{"formula": "orthorhombic (Pca2_1) ZrO₂(001) ferroelectric capacitor with Mo-terminated MoN(0001) electrodes at zero bias", "case": "8 cation planes thick, NiAs-type MoN strained to fit the film, abrupt single-domain model, polarization counted from cubic fluorite", "xc": "self-consistent HSE06 on r2SCAN+rVV10 geometries", "remark": "not checked against measurements; the electrode is strained by up to 7.6%; a hybrid is unreliable in the metal", "out-of-plane electric field in the film (negative if it opposes the polarization) [MV/cm]": 5.4}
{"formula": "amorphous In-Ga-Zn oxide (In:Ga:Zn = 3:2:1)", "case": "O atom (bonded to 2 In and 1 Ga; 3.01 Å from the defect) at an O vacancy (charge 0; the missing O was bonded to 2 In, 1 Ga and 1 Zn; nearest metals Zn at 1.5 Å, Ga at 1.7 Å, In at 2.2 Å, In at 2.7 Å and In at 3.2 Å)", "xc": "r2SCAN", "remark": "such values missed their lab check; a learned potential made the glass", "quadrupole coupling C_Q of ¹⁷O [MHz]": 3.01, "field-gradient asymmetry η": 0.67}
{"formula": "an extra P atom in amorphous Ir45Ta55", "case": "relaxed from the largest voids, mean over sites", "xc": "PBEsol on r2SCAN geometries", "remark": "the same calculation in r2SCAN missed its lab check; a learned potential made the glass; single hops understate the barrier to diffusion", "barrier of the easiest single hop [eV]": 1.02}
{"formula": "P_Si substitutional defect at the coincidence-site interface of tetragonal-phase WSi₂(110) and Ta-terminated WC-structured TaN(0001)", "case": "most stable site, one solute atom per 0.71 nm², matched at 4:9 surface cells, rotated by 0.2°, TaN strained by 3.1% and 2.3%", "xc": "r2SCAN", "remark": "an idealized interface, with no sites tried inside the TaN", "shortest P-W distance from the solute [Å]": 2.44, "shortest P-Ta distance from the solute [Å]": 2.47, "shortest P-Si distance from the solute [Å]": 2.50, "Bader charge of the P solute [e]": -1.01, "Voronoi volume of the P solute [Å³]": 13.3}
{"formula": "a-InGaZnO (In:Ga:Zn = 2:3:1)", "case": "O atom (bonded to 1 In, 1 Ga and 1 Zn; 3.92 Å from the defect) at an O vacancy (charge 0; the missing O was bonded to 2 In and 1 Ga; nearest metals Ga at 1.5 Å, In at 2.4 Å, In at 2.5 Å, Zn at 2.9 Å and Ga at 2.9 Å)", "xc": "r2SCAN", "remark": "such values missed their lab check; a learned potential made the glass", "quadrupole coupling C_Q of ¹⁷O [MHz]": 4.74, "field-gradient asymmetry η": 0.15}
{"formula": "reaction Zr(CH3)CpCl2* → ZrCpCl2* + CH3* on Al-terminated D023-ZrAl3(110)", "xc": "optB88-vdW//rev-vdW-DF2", "remark": "this method puts whole depositions too far uphill", "reaction energy (each species adsorbed separately) [eV]": -0.49}
{"formula": "the reaction SiCl2CH3* → CH3* + SiCl2* on Si-terminated Mo5Si3(110)", "xc": "RPBE//rev-vdW-DF2", "activation barrier from the adsorbed reactant [eV]": 1.05}
{"formula": "GaP:C (F-43m, [C] = 1.5×10²¹ cm⁻³, 6.25% of the P sublattice)", "case": "periodic array of neutral dopants, at the undoped r2SCAN lattice, no spin-orbit coupling", "xc": "HSE06 on r2SCAN geometries", "remark": "this method missed its lab check", "optical effective mass of the holes [m_e]": 0.487, "unscreened plasma energy [eV]": 2.09}
{"formula": "ZB GaAs", "case": "point defect Wᵢ, net spin 3 μB at charge +3 and 2 μB at charge +2", "xc": "HSE06", "transition level above valence band (+3/+2) [eV]": 0.02, "transition level below conduction band (+3/+2) [eV]": 1.33}
{"formula": "a-InGaZnO (In:Ga:Zn = 1:4:1)", "case": "H atom (neighbours Ga at 1.64 Å (which has 3 O), In at 2.20 Å (5 O); nearest O at 2.59 and 2.75 Å) at an O vacancy holding one H (charge 0; as H on metal; the missing O was bonded to 1 In and 2 Ga; nearest metals Ga at 1.7 Å, Ga at 1.9 Å, In at 2.4 Å, Ga at 3.4 Å and Zn at 3.5 Å)", "xc": "HSE06 on r2SCAN geometries", "remark": "not checked against measurements; a learned potential made the glass; it may ionize in a larger cell; this form is never the stable one in HSE06", "isotropic ¹H hyperfine coupling [MHz]": 98, "principal ¹H hyperfine value (smallest in size) [MHz]": 92.0, "principal ¹H hyperfine value (middle in size) [MHz]": 94.0, "principal ¹H hyperfine value (largest in size) [MHz]": 110}
{"formula": "zinc-blende GaP", "case": "point defect Pt_{Ga}, charge +1, spin 1, about Cs symmetry, nucleus: P with 4 Ga at 2.36 to 2.37 Å, 5.93 Å from the atom with the most spin, mean of 3 alike", "xc": "HSE06", "remark": "the ground state is unsure; the isotropic part lacks core polarization", "principal ³¹P hyperfine value (smallest in size) [MHz]": 15.4, "principal ³¹P hyperfine value (middle in size) [MHz]": 15.7, "principal ³¹P hyperfine value (largest in size) [MHz]": 29.7}
{"formula": "initially bare rutile SnO2(110), after adsorbing 7.0 HBr per nm²", "case": "1.29 nm² cell", "xc": "r2SCAN+rVV10", "remark": "a rebuilt layer, which a real surface needn't reach; sensitive to the slab's thickness", "mean Bader charge before the modification (surface Sn bonded to 1 Br of the added atoms) [e]": 2.55, "mean Bader charge after the modification (surface Sn bonded to 1 Br of the added atoms) [e]": 2.50, "mean length of the intact back bonds to O before the modification (surface Sn bonded to 1 Br of the added atoms) [Å]": 2.081, "mean length of the intact back bonds to O after the modification (surface Sn bonded to 1 Br of the added atoms) [Å]": 2.055}
{"formula": "conversion of adsorbed Rh(acac)3 into adsorbed Rh(CH₃C(O)CHC(CH₂)O)(acac)2 plus adsorbed H on Rh(111) covered beforehand with 11.4 Al per nm²", "case": "1.57 nm² cell, acac: acetylacetonate", "xc": "rev-vdW-DF2", "remark": "this method missed its lab check on clean surfaces' barriers; the surface itself rearranges; the layer has a lower arrangement that the search missed; the search may have missed a lower arrangement of the layer", "activation barrier from the adsorbed reactant [eV]": 0.83}
{"formula": "4H-SiC (P63mc) with Se on 6.25% of the Si sites (3.0×10²¹ cm⁻³)", "case": "periodic array of neutral dopants, site beside 4 C (quasi-cubic), at the undoped r2SCAN lattice, site symmetry m, no spin-orbit coupling", "xc": "HSE06 on r2SCAN geometries", "remark": "not checked against measurements; another form is close in energy, and other methods may prefer it", "shift on doping of the lowest level into which the valence band edge splits [eV]": -0.096, "spectral weight of the lowest level into which the valence band edge splits [%]": 44, "shift on doping of the second-lowest level into which the valence band edge splits [eV]": 0.025, "spectral weight of the second-lowest level into which the valence band edge splits [%]": 39}
{"formula": "BPSG dielectric containing three boron and two phosphorus atoms per 14 silicon atoms (represented by Si₂₈B₆P₄O₇₅)", "case": "reaction P-O + CH3OH → P-OCH3 + H-O of one molecule with one P-O bond, at one 1.57 Å bond picked for a low product, with the attacked P bonded to 4 O, and the leaving O to 1 P and 1 Si at an angle of 151° to the bond", "xc": "r2SCAN on r2SCAN+rVV10 geometries", "remark": "the same calculation in r2SCAN+rVV10 missed its lab check on reaction energies; the glass is a bond-switching model", "reaction energy (from the free gas and the empty glass, negative if favourable) [eV]": -0.44}
{"formula": "HfZrO4", "sg": "Pc", "case": "C on O's site next to Ta on Hf's site, polar orthorhombic phase, Hf and Zr in alternate (001) planes, charge 0, spin 1/2, on the O site with 2 Hf and 1 Zr at a mean 2.11 Å, about C1 symmetry", "xc": "DD-PBE0 on HSE06 geometries", "remark": "this charge is never the stable one", "net spin on all the C atoms [electrons]": 0.67, "net spin on all the Hf atoms [electrons]": 0.01, "net spin on all the O atoms [electrons]": 0.24, "net spin on all the Ta atoms [electrons]": 0.07, "net spin on all the Zr atoms [electrons]": 0.01}